Computed values

We ran HISS on an ordinary Si–Si bond with additional H in the vicinity of the interface of SiO2 with (001) silicon (model 2) (1.9 angstroms inside the silicon from interface 1) (remark: one site in one model; the passivant doesn't stay bonded at the defect; the defect moves or rebonds away from this site; includes a wider rearrangement of the stack; not checked against measurements) and found that its binding energy of H relative to a free H atom (positive if bound), charge state 0 before and after binding is 1.58 eV.